Cr<sub>5</sub>Se<sub>8</sub> (C2/m, monoclinic)
functional: DFT (r2SCAN)
E<sub>form</sub>: -0.8 eV per atom

Sn<sub>0.881</sub>Hf<sub>0.119</sub>O<sub>2</sub> (P4<sub>2</sub>/mnm, tetragonal), configurationally random alloy
functional: DFT (r2SCAN)
E<sub>form</sub>: -2.1 eV per atom

InAlP (63.1% In) (F-43m, cubic), configurationally random alloy
functional: r²SCAN+rVV10
E<sub>form</sub>: -0.5 eV per atom

Ca<sub>0.625</sub>Sr<sub>0.375</sub>SiO<sub>3</sub> (P-1, triclinic), configurationally random alloy
functional: DFT (r2SCAN)
E<sub>form</sub>: -3.3 eV per atom

TeOF2 (P21)
functional: r²SCAN+rVV10
E<sub>form</sub>: -1.9 eV per atom

(Mo<sub>0.738</sub>Nb<sub>0.262</sub>)<sub>2</sub>C (P-31m, trigonal), configurationally random alloy
functional: DFT (r2SCAN)
E<sub>form</sub>: -0.3 eV per atom

Lu2RuSnO7 (Fd-3m), random alloy
functional: DFT (r2SCAN)
E<sub>form</sub>: -2.6 eV per atom

Ti<sub>1.25</sub>Sc<sub>3.75</sub>Ge<sub>3</sub> (P6<sub>3</sub>/mcm, hexagonal), configurationally random alloy
functional: DFT (r2SCAN)
E<sub>form</sub>: -0.8 eV per atom